DFT (r2SCAN) run on rhombohedral Ag2Cu3Ge [R-3m] finished: calculated bandgap energy = 0.00 eV
DD-r2SCANH run on BaTiN2 [I-42d], at 10 GPa finished: calculated bandgap energy = 3.02 eV
DFT (PBEsol) run on CsHS [I4/m] finished: calculated bandgap energy = 3.34 eV
revTPSS run on hexagonal CaNi3Al2 [P6/mmm] finished: calculated bandgap energy = 0.00 eV
r2SCAN+rVV10 run on K2MnCl4Br2 [I4/mmm], +2.4% biaxial strain in the (001) plane finished: calculated bandgap energy = 0.77 eV
r2SCAN+SOC run on orthorhombic LaAuSe2 [Pnnm], -1.5% (010) biaxial strain finished: calculated bandgap energy = 1.59 eV
hybrid DFT (HSE06) run on Ba2Se3 [Cmc21] finished: calculated bandgap energy = 2.19 eV
vdW-DF run on monoclinic In6GaAs3Sb4 [Cm], at 2 gigapascals finished: calculated bandgap energy = 0.00 eV